First-principles data

TaVO<sub>5</sub> (Pm, No. 6) | r2SCAN (remark: doubtful: it includes the strain energy of another functional's geometry) | energy of formation: -2.69 eV per atom
ordered Ga<sub>0.5</sub>Al<sub>0.5</sub>N (P3m1, No. 156) | MACE-MPA-0 (machine-learned potential) | energy of formation: -0.99 eV per atom
Ga<sub>2</sub>AlAs<sub>3</sub> (Cc, No. 9) | PBEsol | energy of formation: -0.35 eV per atom
TiRh (R-3m) | PBEsol | energy of formation: -0.48 eV per atom [experimental value: TiRh (phase not stated): formation enthalpy -143 kJ/mol (calorimetry at 1400 K, high-temperature mixing calorimetry)]
Mn<sub>2</sub>Fe<sub>2</sub>PtNi<sub>3</sub> (Amm2, No. 38) | WC (remark: doubtful: it includes the strain energy of another functional's geometry) | energy of formation: -0.05 eV per atom
GeSc2Se2Te2 (Imm2) | MACE-MPA-0 (machine-learned potential) | energy of formation: -0.99 eV per atom
BaSrHfSnO<sub>6</sub> (P4<sub>2</sub>/mmc, No. 131) | PBE (remark: doubtful: it includes the strain energy of another functional's geometry) | energy of formation: -2.75 eV per atom
CaMgOS (Cm) | PBEsol | energy of formation: -2.20 eV per atom
NaFeHf<sub>2</sub>O<sub>6</sub> (Amm2, No. 38) | WC (remark: not the ground state; doubtful: it includes the strain energy of another functional's geometry) | energy of formation: -2.41 eV per atom
Fe<sub>2</sub>Co<sub>4</sub>InSi (R-3m, No. 166) | PBE | energy of formation: -0.15 eV per atom
PbBiGaTe<sub>4</sub> (I-4m2, No. 119) | PBEsol | energy of formation: -0.06 eV per atom
Hf<sub>2</sub>Au<sub>3</sub>Al<sub>3</sub> (Amm2, No. 38) | PBE (remark: doubtful: it includes the strain energy of another functional's geometry) | energy of formation: -0.46 eV per atom